Within scalar-relativistic Hartree-Fock, a two-atom system of uncharged Sr and Pt in free space (different orbitals for different spins, lowest state found) (remark: unlike r2SCAN's) is found to have a net number of unpaired spins (0.45 Å apart) of 2. Within scalar-relativistic r2SCAN, a two-atom system of uncharged Cl and Sb in free space (different orbitals for different spins, lowest state found) is found to have a net number of unpaired spins (0.25 Å apart) of 0.00, a net number of unpaired spins (0.3 Å apart) of 0.00, a net number of unpaired spins (0.35 Å apart) of 0.00, a net number of unpaired spins (0.4 Å apart) of 0.00, a net number of unpaired spins (0.45 Å apart) of 2 and a net number of unpaired spins (0.5 Å apart) of 4. a two-atom system of uncharged B and Cu in free space (different orbitals for different spins, lowest state found) was studied in scalar-relativistic r2SCAN, where its net number of unpaired spins (1.4 Å apart) equals 2, its net number of unpaired spins (1.5 Å apart) equals 0.00 and its net number of unpaired spins (1.6 Å apart) equals 0.00. a two-atom system of uncharged Zn and Te in free space (different orbitals for different spins, lowest state found) was studied in scalar-relativistic r2SCAN, where its net number of unpaired spins (0.9 Å apart) equals 0.00, its net number of unpaired spins (1 Å apart) equals 0.00, its net number of unpaired spins (1.1 Å apart) equals 0.00, its net number of unpaired spins (1.2 Å apart) equals 0.00, its net number of unpaired spins (1.3 Å apart) equals 0.00 and its net number of unpaired spins (1.4 Å apart) equals 0.00.